r2SCAN shifted to the HSE06 gap gives Na2Ag2HfSe4 [C2/m] a refractive index at 589 nm (perpendicular to the ab plane) of 2.80, a refractive index at 589 nm (along b) of 3.04 and a refractive index at 589 nm (along a) of 3.54.
r2SCAN+rVV10 shifted to the HSE06 gap gives Cs2Hg3Se4 [Ibam] a refractive index at 589 nm (along a) of 2.71, a refractive index at 589 nm (along b) of 2.58 and a refractive index at 589 nm (along c) of 2.69.
r2SCAN+rVV10 shifted to the HSE06 gap gives K3SmDy2S6 [C2/m] a refractive index at 589 nm (perpendicular to the ab plane) of 2.17, a refractive index at 589 nm (along a) of 2.31 and a refractive index at 589 nm (along b) of 2.31.
r2SCAN shifted to the HSE06 gap gives Sr3Sc2IrO9 [P-3m1] a refractive index at 589 nm (across c) of 4.32 and a refractive index at 589 nm (along c) of 3.26.